With PBEsol, we obtain for the (10-10) surface of Fe7Co2 [P-3m1] (13.7 Å film) (remark: doubtful) a density of states within about 0.2 eV of the Fermi level of 0.759 states/eV per atom and a spin polarisation near the Fermi level of -1.94 %. Calculations on substitutional germanium on the carbon site (Ge_{C}) (next to 3 Ta and 3 V) in Ta3V2C5 [C2/m, #12] (1 in 15) with PBEsol yield a density of states within about 0.4 eV of the Fermi level of 0.380 states/eV per atom. Calculations on the (11-20) face of potassium hexafluoroarsenate [R-3m, #166] (15.0 Å film) with HSE06 yield a calculated band gap of 8.14 eV. Calculations on the (110) face of LaAgInGa [F-43m, #216] (5.0 Å film) with HSE06 (remark: doubtful: the gap is so narrow that the bands may be crossed or inverted) yield a calculated band gap of 0.09 eV. Calculations on substitutional indium on the scandium site (InSc) in scandium monotelluride [P6_3/mmc, #194] (1 in 16) with PBEsol yield a substitution energy of 2.31 eV. With OFR2, we obtain for substitutional indium on the ruthenium site (InRu) in RuCoNi2Al4 [P4/mmm, #123] (1 in 4) (remark: doubtful: it includes the strain energy of another functional's geometry) a substitution energy of 3.47 eV. Calculations on the (100) face of MoRh2 [Pnma, #62] (9.4 Å film) with r2SCAN+D3(BJ) yield a surface energy of 3.30 J/m². Calculations on substitutional manganese on the chromium site (MnCr) in tetragonal dichromium boride (1 in 16) with MS-B86bl yield a density of states within about 0.4 eV of the Fermi level of 0.767 states/eV per atom.